{"compound": "fcc Li(001) surface", "system": "4.3 Å film", "method": "DFT (PBEsol)", "average nearest-neighbour interatomic distance [Å]": 3.036, "geometric slab thickness excluding atomic radii [Å]": 2.138, "minimum interatomic distance [Å]": 3.036}
{"compound": "indium gallium antimonide (InGaSb₂)", "space_group": "No. 156", "system": "(112̄0) surface, 6.7 Å film", "method": "DFT (PBEsol)", "average nearest-neighbour interatomic distance [Å]": 2.687, "geometric slab thickness excluding atomic radii [Å]": 5.115, "minimum interatomic distance [Å]": 2.621}
{"compound": "WSTe", "space_group": "P-3m1", "system": "sheet, 5 layers", "method": "PBE+D3(BJ)", "average nearest-neighbour interatomic distance [Å]": 2.523, "geometric thickness (center to center of the outermost atoms) [Å]": 29.41, "average layer-to-layer distance [Å]": 6.501}
{"compound": "Mg₂Ge₃O₈", "system": "(100) surface slab, about 10 Å thick (on the ordered crystal's own axes), with Zn for the outermost Mg", "method": "DFT (PBEsol)", "average nearest-neighbour interatomic distance [Å]": 1.886, "geometric thickness (center to center of the outermost atoms) [Å]": 7.576, "distance from a substituent to the closest unsubstituted atom of the slab [Å]": 1.841}
{"compound": "Al₂AsBi(112̄0) surface", "space_group": "No. 156", "system": "10.7 Å film", "method": "DFT (PBE)", "average nearest-neighbour interatomic distance [Å]": 2.539, "geometric slab thickness excluding atomic radii [Å]": 9.581, "minimum interatomic distance [Å]": 2.436}
{"compound": "calcium gallium arsenide (CaGa₂As₂)", "space_group": "No. 166", "system": "(112̄0) surface, 6.1 Å film", "method": "DFT (PBE)", "average nearest-neighbour interatomic distance [Å]": 2.534, "geometric slab thickness excluding atomic radii [Å]": 4.276, "minimum interatomic distance [Å]": 2.374}
{"compound": "Sr2ZrSnO6", "space_group": "I4/m", "system": "(100) surface, 11.6 Å film", "method": "DFT (PBE)", "average nearest-neighbour interatomic distance [Å]": 2.145, "geometric slab thickness excluding atomic radii [Å]": 10.83, "minimum interatomic distance [Å]": 1.935}
{"compound": "cadmium tin oxide (CdSn₃O₄)", "space_group": "No. 38", "system": "nanosheet, 2 layers", "method": "PBE+D3(BJ)", "average nearest-neighbour interatomic distance [Å]": 2.197, "geometric thickness (center to center of the outermost atoms) [Å]": 6.996, "average layer-to-layer distance [Å]": 4.629}